Formula & Space group & Functional & Remark & Result \\
\hline
Mg$_2$Hg$_2$SeTe$_3$ & P$\bar{4}$m2 & HLE16 & - & direction-averaged hole mass m$_h$ (harmonic mean) 0.408 m_0 \\
lead zirconium titanium oxide Pb$_3$ZrTi$_2$O$_9$ & P4mm & mBEEF & - & direction-averaged hole mass m$_h$ (harmonic mean) 0.686 m_0 \\
Pb$_3$S$_2$Se & P$\bar{3}$m1 & TASK & doubtful & direction-averaged hole mass m$_h$ (harmonic mean) 0.178 m_0 \\
Rb$_2$Mg$_2$AsBi & P4mm & r²SCAN & - & direction-averaged hole mass m$_h$ (harmonic mean) 0.502 m_0 \\
SnGeSTe & Cm & TASK & - & direction-averaged hole mass m$_h$ (harmonic mean) 0.058 m_0 \\
SrCaBi$_2$B$_2$S$_8$ & Cm & r²SCAN & doubtful & direction-averaged hole mass m$_h$ (harmonic mean) 0.680 m_0 \\
HfGe5N8 & I-4 & GGA-PBEsol & doubtful & direction-averaged hole mass m$_h$ (harmonic mean) 1.068 m_0 \\
SrZn$_2$PbTeSe$_3$ & Pm & vdW-DF3-opt1 & doubtful & direction-averaged hole mass m$_h$ (harmonic mean) 0.469 m_0 \\
GaB$_2$NP$_2$ & P3m1 & r²SCAN & - & direction-averaged hole mass m$_h$ (harmonic mean) 0.362 m_0 \\
YLuO3 & R32 & r²SCAN & doubtful & direction-averaged hole mass m$_h$ (harmonic mean) 1.774 m_0 \\
cesium indium arsenide Cs$_2$InAs & Amm2 & r²SCAN & - & direction-averaged hole mass m$_h$ (harmonic mean) 1.372 m_0 \\
scandium indium selenide ScIn$_3$Se$_6$ & R3 & r²SCAN & - & direction-averaged hole mass m$_h$ (harmonic mean) 0.768 m_0 \\
beryllium zinc oxide BeZn$_5$O$_6$ & P31m & r²SCAN & - & direction-averaged hole mass m$_h$ (harmonic mean) 0.807 m_0; maximum zone-centre phonon frequency ω$_{max}$ of the modelled cell 706.1 cm-1; formation energy referenced to the P63mc phases of BeO and ZnO 26.42 meV atom⁻¹ \\
CaGe3S4 & Pm & BEEF-vdW & - & direction-averaged hole mass m$_h$ (harmonic mean) 0.380 m_0 \\
LaAuOS & Cmme & WC & - & direction-averaged hole mass m$_h$ (harmonic mean) 0.303 m_0; polycrystalline shear modulus in the Voigt-Reuss-Hill approximation 32.04 GPa; VRH Young's modulus 85.78 GPa; Poisson's ratio (Hill) 0.339; longitudinal sound velocity v$_l$ (polycrystalline) 3.944 km s⁻¹ \\
Y2SSe2 & C2/m & GGA-PBEsol & - & direction-averaged hole mass m$_h$ (harmonic mean) 0.519 m_0; polycrystalline shear modulus in the Voigt-Reuss-Hill approximation 30.63 GPa; VRH Young's modulus 75.45 GPa; Poisson's ratio (Hill) 0.232; longitudinal sound velocity v$_l$ (polycrystalline) 4.377 km s⁻¹ \\